DFT results

the reaction Al(C2H5)3* → Al(C2H5)2* + C2H5* on Al/Sc-terminated Al3Sc(111)
functional: r2SCAN+rVV10//rev-vdW-DF2
remark: this method puts whole depositions too far uphill
reaction energy for separately adsorbed reactants and products: -0.45 eV

reaction MoH2Cp2* + H* → MoH2(Cp)* + CpH* on Si-terminated Mo3Si(110)
functional: r2SCAN+rVV10//rev-vdW-DF2
remark: this method puts whole depositions too far uphill
reaction energy for separately adsorbed reactants and products: -1.67 eV

AlN(0001) with every outermost Al atom capped, 75% by NH2 and 25% by NH3, reaction N-H* + HfCl4 → N-HfCl3* + HCl, in-plane cell area 1.00 nm²
functional: optB88-vdW//r2SCAN+rVV10
remark: not checked against measurements; the polar slab has an unscreened field
ΔE_r for forming the adsorbed products from the non-interacting reactants: -1.17 eV
ΔE_rxn (separated reactants → separated products): -0.70 eV
ΔE_des (gaseous product): 0.47 eV

the reaction AlF* + H* → Al* + HF* on Al-terminated Al3Ta(110)
functional: RPBE//rev-vdW-DF2
remark: this method puts whole depositions too far uphill
reaction energy for separately adsorbed reactants and products: 1.05 eV

ring-opening reaction of cyclo[CCHCHCCHCH]* to adsorbed CHCHCCHCHC over W(110)
functional: r2SCAN+rVV10//rev-vdW-DF2
remark: not checked against measurements
reaction energy for separately adsorbed reactants and products: -1.63 eV

amorphous HfO2 surface with an OH density of 6.7 nm⁻², reaction O-H* + Mo(C6H6)2 → O-Mo(C6H6)(C6H6·H)*, in-plane cell area 1.19 nm²
functional: ωB97M-V//r2SCAN+rVV10
remark: not checked against measurements; a structure isn't fully relaxed; one patch of a glass that a learned potential made
ΔE_r for forming the adsorbed products from the non-interacting reactants: 0.10 eV

bare Ru(0001) surface, reaction Ru(EtCp)2 → C14H17Ru* + H* (by C-H scission; Ru(EtCp)2 = bis(ethylcyclopentadienyl)ruthenium) at a full inhibitor layer of 3-hexyne (bound by hexyne → C6H9* + ½ H2; 3.2 per nm²), in-plane cell area 1.57 nm²
functional: rev-vdW-DF2//r2SCAN+rVV10
remark: not checked against measurements
ΔE_r for forming the adsorbed products from the non-interacting reactants: 1.02 eV

amorphous SiO2 surface with an OH density of 4.1 nm⁻², reaction [C4H7O2]* + HfCl4 → Cl* + [C4H7O2]HfCl3 at a full inhibitor layer of butanoic acid (bound by nPrCOOH + OH* → C4H7O2* + H2O; 3.4 per nm²), less one molecule per cell,, in-plane cell area 1.45 nm²
functional: r2SCAN+rVV10
remark: not checked against measurements; one patch of a glass that a learned potential made; the separated products may be too high; the slab has a lower form
ΔE_rxn (separated reactants → separated products): 0.57 eV